Within OFR2, a substitutional Cd impurity at the Ti site in L12 TiPt3 (1 in 8) (remark: doubtful) is found to have a N(E) within ~0.4 eV of EF of 0.429 states/eV per atom. RuNi (space group P3m1) was studied in r²SCAN, where its V/N equals 12.2 Å³ per atom. Sr2Sc2O5 (space group C2/m) was studied in SCAN (remark: doubtful: it includes the strain energy of another functional's geometry), where its ΔHf equals -3.48 eV atom⁻¹. Within rev-vdW-DF2, an isolated sheet of YFBr2 (space group P6_3/mmc) (3 layers) is found to have a VBM depth below vacuum of 7.56 eV. The (101) facet of Zr2N2O (space group I4/mmm) (11.3 Å film) was studied in HISS, where its computed band gap equals 3.70 eV. Pd2PtAu7Ag (space group Cm) was studied in PBEsol, where its V/N equals 16.5 Å³ per atom. Within PBEsol, the (10-10) facet of Zr3CoNi2Al3 (space group P-62m) (11.7 Å film) is found to have a surface energy γ of 2.28 J/m^2. Within vdW-DF, Pb2SiGeO6 (space group Fm-3m) is found to have a polycrystalline shear modulus in the Voigt-Reuss-Hill approximation of 93.46 GPa, a VRH-averaged elastic modulus E of 229.8 GPa, a ΔE_mix vs. Pm-3m PbSiO3 and Pm-3m PbGeO3 of -4.704 meV/atom, a Poisson's ratio (Voigt–Reuss–Hill average) of 0.229, a longitudinal sound velocity vl (polycrystalline) of 5.556 km s⁻¹ and an isotropic aggregate VS of 3.293 km s⁻¹. Within PBEsol, a neutral Ni vacancy in NiAl5 (space group I4/mcm) (48-atom cell, Ni-rich) is found to have a formation energy E_f of 2.76 eV. A substitutional W impurity at the La site in rhombohedral lanthanum gallate (space group R-3c) (1 in 6) was studied in r²SCAN, where its lattice constant a equals 5.494 angstrom, its lattice parameter c equals 13.46 angstrom, its mean dopant-site bond length (CN = 3) equals 2.152 angstrom and its ΔV/V (per-atom volumes) equals -0.490 %. Zn substituting for Ga (site 4 of 4) in Ga4Al2P3Sb3 (space group P3m1) (1 in 12) was studied in r2SCAN+D3(BJ) (remark: doubtful), where its substitution energy E_sub equals 0.07 eV. Within r²SCAN, Zr4N3 (space group R3m) is found to have a lattice constant a of 3.237 angstrom and a lattice parameter c of 32.09 angstrom.